According to PBEsol, TaPd5Te [P4/mmm, tetragonal] has a magnetic moment of 0.00 μB/atom.
According to r²SCAN, a Zn4Ti3Ge3O16(1-10) slab [P1, triclinic] has a surface energy of 1.04 J/m2.
At the the study of a defect in HSE06 (with r2SCAN's lattice and size correction) level, F_{O} in Bi2SiO5 [Cmc2_1, orthorhombic] shows a dopant donor level below the conduction-band bottom, by HSE06 of 0.46 eV, a defect's acceptor level by HSE06, above the valence-band top of 3.60 eV and a defect's deepest level by HSE06, from the nearer band edge of 0.46 eV.
At the evGW0 level, BiGa3O6F2 [Cmmm, orthorhombic] shows a calculated band gap of 2.69 eV.
According to r²SCAN, V9Ru3Au4 [P4mm, tetragonal] has a largest atomic moment of 1.34 μB, a magnetisation of 0.00 T and a size of the spin polarisation at Fermi level of 0.00 %.
At the PBEsol level, Zn3Ga6SnGe2As3P9 [Cm, monoclinic] shows a magnetic moment of 0.00 μB/atom.
At the r2SCAN+rVV10 level, Cu2Mg8S9 [P-31m, trigonal] shows a bulk modulus of 82 GPa.
According to r²SCAN, Pd5Tl3 [Pbcm, orthorhombic] has a density of 12.78 g/cm³, an energy above competing phases of 42 meV/atom, a cohesive energy of 3.57 eV/atom and a states at Fermi level of 0.37 per eV per atom.
At the r2SCAN+rVV10 level, Ti4V4Re2O25 [P-1, triclinic] shows a bulk modulus of 23 GPa.
At the r²SCAN level, Ti3Te2O12 [P321, trigonal] shows a volume of 12.2 Å³/atom.
At the r2SCAN+U level, WTeO6 [R-3, rhombohedral] shows a shear modulus of 110 GPa and a Young's modulus of 229 GPa.
According to r2SCAN+D4, NdTe3 [P2_1/m, monoclinic] (remark: 4f moments left out) has a magnetic moment of 0.00 μB/atom.
At the r²SCAN level, V5O9 [P-1, triclinic] shows a mean surface energy of the equilibrium shape of 0.75 J/m², a share of the equilibrium shape on its main form of face of 21 %, a flatness of the equilibrium shape of 1.14, an elongation of the equilibrium shape of 1.18, a sphericity of the equilibrium shape of 0.89 and a formation energy of a 5 nm particle of -2.486 eV per atom.
According to r2SCAN+rVV10, a Sc3Ru4Bi(110) slab [Im-3m, cubic] has a surface energy of 2.12 J/m2.
According to derived from HSE06, and from the study of self-trapping (r2SCAN, with the carrier's self-interaction removed), with any spin-orbit correction, rutile-type MgH2 has a calculated band gap, with any spin-orbit shift, less the depth of the self-trapped hole's level of 1.24 eV.
According to r²SCAN, Mg2Ti9N10 [P-3m1] has a formation energy of -1.77 eV/atom.
According to r2SCAN+rVV10, an AcP(100) slab [Fm-3m, cubic] has a surface energy of 0.76 J/m2.
At the HSE06 level, K2Mg2AsP [P4mm, tetragonal] shows a volume of 25.9 Å³/atom.
According to HSE06, Cu4Mg4NiO9 [C2/m, monoclinic] has a formation energy of -1.68 eV/atom.
According to RPBE, a ScS(01-12) slab [R3m, rhombohedral] (remark: on the Sc side of (01−12), next to Sc) has a barrier to splitting gaseous N2 in RPBE of 0.19 eV, a barrier to splitting adsorbed N2 in RPBE of 1.59 eV, a transition-state energy for splitting N2 in RPBE of 0.19 eV and an energy of N2's fragments side by side in RPBE of -2.18 eV.
At the r2SCANh level, Cs3LiCu2Te2S [Cmcm, orthorhombic] shows a magnetic moment of 0.00 μB/atom.
At the HSE06 level, Be3ScN3 [P6_3/mmc, hexagonal] shows a calculated band gap of 2.47 eV.
According to r²SCAN, HfTiIn5 [Cmmm] has a bulk modulus of 81 GPa.
At the r²SCAN level, a Ta14Nb8HgBi4(001) slab [P4/mmm, tetragonal] shows a surface energy of 0.11 J/m2.